Calculated properties

With DFT (r2SCAN), we obtain for Sr₃ZrHf₂O₉ (P4/mmm, no. 123) (using the Sr₃ZrTi₂O₉ cell parameters) an avg. NN distance r_NN of 2.160 Å and an average of the 6 shortest interatomic distances from the Hf site of 1.998 Å. With DFT (r2SCAN), we obtain for SnGeSi₂O₈ (Pm, no. 6) (-2.25% (100) biaxial strain, out-of-plane dimension fixed) an avg. NN distance r_NN of 1.804 Å, a smallest first-neighbour distance of tin of 1.964 Å and a longest Sn–neighbour distance in the first coordination sphere of 2.035 Å. With rev-vdW-DF2, we obtain for ScGe2GaTe5 (P3m1) (on the lattice of ScGe2SbTe5) an avg. NN distance r_NN of 2.882 Å and an average of the 6 shortest interatomic distances from the Ga site of 3.004 Å. With DFT (PBE), we obtain for CdZnSSe (Pmm2, no. 25) (+2% (010) biaxial strain, out-of-plane dimension fixed) an avg. NN distance r_NN of 2.498 Å, a smallest first-neighbour distance of selenium of 2.512 Å and a longest Se–neighbour distance in the first coordination sphere of 2.689 Å. With rev-vdW-DF2, we obtain for Sn₂PI (Pmc2₁, no. 26) (-2.25% (100) biaxial strain, out-of-plane dimension fixed) an avg. NN distance r_NN of 2.725 Å, a smallest first-neighbour distance of tin of 2.536 Å and a longest Sn–neighbour distance in the first coordination sphere of 2.675 Å. With DFT (PBE), we obtain for MnFe₂Ni₉ (P-3m1, no. 164) (+4.5% (0001) biaxial strain, out-of-plane dimension fixed) an avg. NN distance r_NN of 2.536 Å, a smallest first-neighbour distance of iron of 2.536 Å and a longest Fe–neighbour distance in the first coordination sphere of 2.624 Å. Calculations on GaSb (using the InSb cell parameters) with DFT (PBE) yield an avg. NN distance r_NN of 2.873 Å and an average of the 4 shortest interatomic distances from the Ga site of 2.873 Å. With DFT (PBEsol), we obtain for Fe6PtNi (P4/mmm) (-2.25% biaxial strain in the (110) plane, other dimensions held) an avg. NN distance r_NN of 2.429 Å, a smallest first-neighbour distance of nickel of 2.404 Å and a longest Ni–neighbour distance in the first coordination sphere of 2.404 Å. Calculations on TaNb₂CO₂ (Cm, no. 8) ([010] axis strained by +1.5%, remaining dimensions unchanged) with DFT (PBE) yield an avg. NN distance r_NN of 2.241 Å, a smallest first-neighbour distance of carbon of 2.224 Å and a longest C–neighbour distance in the first coordination sphere of 2.297 Å. With DFT (PBE), we obtain for WCo₇ (Pmm2, no. 25) (using the FeCo₇ cell parameters) an avg. NN distance r_NN of 2.435 Å and an average of the 12 shortest interatomic distances from the W site of 2.535 Å. Calculations on Y5Sb3 (P63/mcm) (+2% uniaxial strain along [1-100], other dimensions held) with DFT (PBEsol) yield an avg. NN distance r_NN of 3.062 Å, a smallest first-neighbour distance of yttrium of 3.035 Å and a longest Y–neighbour distance in the first coordination sphere of 3.914 Å. Calculations on Hf₂Nb₃C₂N₃ (C2/m, no. 12) (strained +4.5% in shear between [010] and [100]) with DFT (PBEsol) yield an avg. NN distance r_NN of 2.165 Å, a smallest first-neighbour distance of hafnium of 2.181 Å and a longest Hf–neighbour distance in the first coordination sphere of 2.301 Å. Calculations on Mg₂InVO₆ (Cc, no. 9) (+3% (001) biaxial strain, out-of-plane dimension fixed) with DFT (r2SCAN) yield an avg. NN distance r_NN of 1.920 Å, a smallest first-neighbour distance of oxygen of 1.708 Å and a longest O–neighbour distance in the first coordination sphere of 2.149 Å. With DFT (PBEsol), we obtain for VMn₂ (P6₃/mmc, no. 194) (using the TiMn₂ cell parameters) an avg. NN distance r_NN of 2.434 Å and an average of the 16 shortest interatomic distances from the V site of 2.776 Å. Calculations on Li3Cr2Zn3 (P4mm) (+1.5% biaxial strain in the (001) plane, other dimensions held) with DFT (PBE) yield an avg. NN distance r_NN of 2.746 Å, a smallest first-neighbour distance of zinc of 2.696 Å and a longest Zn–neighbour distance in the first coordination sphere of 2.871 Å. With DFT (PBEsol), we obtain for ScTaO4 (Cmmm) (on the lattice of YTaO4) an avg. NN distance r_NN of 2.053 Å and an average of the 6 shortest interatomic distances from the Sc site of 2.193 Å. Calculations on ordered Ge₀.₇₅Si₀.₂₅ (P3m1, no. 156) ([1-100] axis strained by +2.4%, remaining dimensions unchanged) with DFT (PBEsol) yield an avg. NN distance r_NN of 2.440 Å, a smallest first-neighbour distance of germanium of 2.425 Å and a longest Ge–neighbour distance in the first coordination sphere of 2.481 Å. With DFT (PBEsol), we obtain for InSbNi₂O₆ (R3, no. 146) (-3% (0001) biaxial strain, out-of-plane dimension fixed) an avg. NN distance r_NN of 1.974 Å, a smallest first-neighbour distance of indium of 2.075 Å and a longest In–neighbour distance in the first coordination sphere of 2.232 Å. Calculations on ordered Sc₀.₇₅Ga₀.₂₅N (R-3m, no. 166) (using the Sc₃InN₄ cell parameters) with DFT (PBEsol) yield an avg. NN distance r_NN of 2.249 Å and an average of the 6 shortest interatomic distances from the Ga site of 2.216 Å. With DFT (PBE), we obtain for HfZr₂Nb₂O₁₀ (R-3m, no. 166) (+2% (0001) biaxial strain, out-of-plane dimension fixed) an avg. NN distance r_NN of 2.201 Å, a smallest first-neighbour distance of oxygen of 2.170 Å and a longest O–neighbour distance in the first coordination sphere of 2.587 Å. Calculations on ordered Hf₀.₅Ti₀.₅O₂ (P2₁/m, no. 11) (+2.4% (010) biaxial strain, out-of-plane dimension fixed) with DFT (PBE) yield an avg. NN distance r_NN of 1.923 Å, a smallest first-neighbour distance of titanium of 1.757 Å and a longest Ti–neighbour distance in the first coordination sphere of 2.036 Å. With rev-vdW-DF2, we obtain for Ti2WMoTe8 (P-6m2) (+1.6% uniaxial strain along [1-100], other dimensions held) an avg. NN distance r_NN of 2.767 Å, a smallest first-neighbour distance of titanium of 2.774 Å and a longest Ti–neighbour distance in the first coordination sphere of 2.777 Å. Calculations on BiSbSe₂ (P3m1, no. 156) (using the BiSbTe₂ cell parameters) with PBE+D3(BJ) yield an avg. NN distance r_NN of 2.945 Å and an avg. 1NN shell distance (Se site) of 3.092 Å. Calculations on ordered Ge₁.₅Si₁.₅N₄ (C2, no. 5) (+2.25% (010) biaxial strain, out-of-plane dimension fixed) with DFT (PBE) yield an avg. NN distance r_NN of 1.802 Å, a smallest first-neighbour distance of nitrogen of 1.767 Å and a longest N–neighbour distance in the first coordination sphere of 1.921 Å. With PBE+D3(BJ), we obtain for TaNb3S4Se4 (P3m1) (+3.6% biaxial strain in the (0001) plane, other dimensions held) an avg. NN distance r_NN of 2.549 Å, a smallest first-neighbour distance of selenium of 2.609 Å and a longest Se–neighbour distance in the first coordination sphere of 2.637 Å. Calculations on ScGaAl₂N₄ (Pm, no. 6) (strained +1.8% in shear between [001] and [010]) with DFT (PBE) yield an avg. NN distance r_NN of 1.929 Å, a smallest first-neighbour distance of gallium of 1.929 Å and a longest Ga–neighbour distance in the first coordination sphere of 1.998 Å. Calculations on VBr₂ (P-3m1, no. 164) (using the VI₂ cell parameters) with PBE+D3(BJ) yield an avg. NN distance r_NN of 2.700 Å and an average of the 3 shortest interatomic distances from the Br site of 2.700 Å. With PBE+D3(BJ), we obtain for Zr₂SSeTe₂ (P3m1, no. 156) (strained +2.25% in shear between [11-20] and [1-100]) an avg. NN distance r_NN of 2.701 Å, a smallest first-neighbour distance of tellurium of 2.892 Å and a longest Te–neighbour distance in the first coordination sphere of 2.926 Å. Calculations on ordered AlSe₀.₈₇₅S₀.₁₂₅ (Cm, no. 8) (using the Ga₈Se₇S cell parameters) with PBE+D3(BJ) yield an avg. NN distance r_NN of 2.435 Å and an average of the 4 shortest interatomic distances from the Al site of 2.471 Å. With DFT (PBE), we obtain for an ultrathin sheet of ordered MoSe₀.₅S₁.₅ (+0.8% equibiaxial in-plane strain) an avg. NN distance r_NN of 2.438 Å, a thickness between the outermost atoms of 3.442 Å, a smallest first-neighbour distance of selenium of 2.548 Å and a longest Se–neighbour distance in the first coordination sphere of 2.551 Å. With DFT (PBEsol), we obtain for LaAlO₃ (Imma, no. 74) (-3% (001) biaxial strain, out-of-plane dimension fixed) an avg. NN distance r_NN of 1.978 Å, a smallest first-neighbour distance of lanthanum of 2.462 Å and a longest La–neighbour distance in the first coordination sphere of 2.907 Å. Calculations on Hg₂SO₄ (P2/c, no. 13) (-3% (001) biaxial strain, out-of-plane dimension fixed) with r2SCAN+D3(BJ) yield an avg. NN distance r_NN of 1.675 Å, a smallest first-neighbour distance of oxygen of 1.455 Å and a longest O–neighbour distance in the first coordination sphere of 1.502 Å.